According to r2SCAN+rVV10, laurite (ruthenium(IV) sulfide) (initial structure: pyrite) has a computed minimum vertical band gap of 1.115 eV. Measurements on RuS2 (Pa-3) find a smallest direct gap of 1.85 eV. At the MACE-MPA-0 (machine-learned potential) level, CoCu2 (I4/mmm, #139) shows a formation energy of 0.1 eV/atom. At the MACE-MPA-0 (machine-learned potential) level, C15 HfNi2 (Fd-3m) shows a minimum optical phonon frequency ω_min at the Γ point (imaginary modes negative) of 85.37 cm^-1. According to r2SCAN+rVV10, Pt2Co2SiGe3 (Pm) (remark: doubtful: it includes the strain energy of another functional's geometry) has a formation energy of -0.4 eV/atom. According to LDA, Hf2NSe (Pmm2, #25) (at the lattice parameters of Hf2NS) has a near-Fermi-level density of states (DOS, window half-width ≈ 0.2 eV) of 0.453 states/eV per atom and an average Fermi velocity of 4.039 10⁵ m/s. According to r2SCAN+D4, GaN (P63/mmc) has a computed energy gap of 2.0 eV. Experiment gives GaN (phase not stated) a band gap of 3.4 eV (direct, approximate). At the SevenNet-l3i5 (machine-learned potential) level, ordered Hf0.25Ti0.75Si2 (C222, #21) (under biaxial strain of +2% in the (001) plane, other dimensions fixed) shows an E_strain of 12.85 meV/atom and an avg. in-plane stress (+ = tension) of 6.654 GPa. At the PBE level, aluminium diboride (AlB2) (P6/mmm, #191) ((0001) biaxial strain, ε = -1.5%) shows a minimum optical phonon frequency ω_min at the Γ point (imaginary modes negative) of 310.1 cm^-1. According to r²SCAN, body-centered cubic strontium has a near-Fermi-level density of states (DOS, window half-width ≈ 0.2 eV) of 1.438 states/eV per atom, an average Fermi velocity of 2.934 10⁵ m/s, a C11 of 10.39 GPa, a C12 of 10.11 GPa and a C44 of 10.55 GPa. At the r²SCAN level, ordered Sn0.25Ge0.75 (P6_3mc, #186) (ε = +3% along [0001], all other strain components zero) shows a near-Fermi-level density of states (DOS, window half-width ≈ 0.2 eV) of 0.046 states/eV per atom, an E_strain of 9.050 meV/atom and a uniaxial tensile stress (negative in compression) of 3.827 GPa. At the PBE level, FeCo2Ni (P3m1) (on the lattice of IrCo2Ni) shows a magnetic moment per atom of 1.7 μB/atom. According to PBEsol, ordered Zr0.25Ti0.75Si (Pm, #6) (uniaxial strain ε = -3.6% along [100]) has a cell volume per atom of 15 Å³ per atom. At the MACE-MPA-0 (machine-learned potential) level, CaReSbBi (I4/mmm) shows a minimum optical phonon frequency ω_min at the Γ point (imaginary modes negative) of -103.6 cm^-1. At the PET-OMAD-S (machine-learned potential) level, CaGe2Pd2 (I4/mmm, #139) (under biaxial strain of +3% in the (001) plane, other dimensions fixed) shows an E_strain of 17.28 meV/atom and an avg. in-plane stress (+ = tension) of 4.587 GPa. At the PET-OMat-S (machine-learned potential) level, AlP3Sc2 (Immm, #71) shows a B0 of 93 GPa. At the PBE level, Ti2PtNiSi4 (Pm) (+1.6% biaxial strain in the (001) plane, other dimensions held) shows a near-Fermi-level density of states (DOS, window half-width ≈ 0.2 eV) of 0.399 states/eV per atom, an E_strain of 6.149 meV/atom and an avg. in-plane stress (+ = tension) of 4.513 GPa. At the PET-OMat-S (machine-learned potential) level, ordered InTe0.5S0.5 (R-3m, #166) shows a G_Hill of 12.73 GPa, an E_VRH of 35.00 GPa, a C11 of 68.73 GPa, a C12 of 42.48 GPa, a C13 of 36.99 GPa and a C33 of 54.29 GPa. At the LDA level, ordered CdSe0.5Te0.5 (P3m1, #156) ((11-20) biaxial strain, ε = -0.5%) (remark: doubtful: the gap is so narrow that the bands may be crossed or inverted) shows a computed minimum vertical band gap of 0.082 eV. According to PBE, Ni5Pd3Si8 (Cm, #8) (uniaxial strain ε = +3% along [001]) has a largest Si–ligand distance in the first coordination shell of 2.764 angstrom and a strain averaged over the two transverse directions of -1.180 %. At the PET-MAD-S 1.6 (machine-learned potential) level, HfSiO4 (I41/amd) (+2.4% uniaxial strain along [100]) shows an E_strain of 7.092 meV/atom and a uniaxial tensile stress (negative in compression) of 8.482 GPa. According to WC, CPbSc3 (Pm-3m, #221) has a near-Fermi-level density of states (DOS, window half-width ≈ 0.2 eV) of 0.522 states/eV per atom. According to PET-MAD-S 1.6 (machine-learned potential), GaAlWO6 (P-421m) (remark: without LO-TO splitting) has a maximum zone-center phonon frequency (no LO-TO splitting) of 869 cm^-1. According to PBEsol, Ni3Pd3Si2 (Pmmm, #47) has an a-axis lattice constant of 3.598 angstrom, a lattice parameter b of 3.680 angstrom, a c-axis lattice parameter of 7.377 angstrom, a crystal density of 9.377 g/cm3 and an avg. NN distance rNN of 2.534 angstrom. At the WC level, Ge3Hf3N8 (Pm, #6) shows a formation energy of -1.0 eV/atom.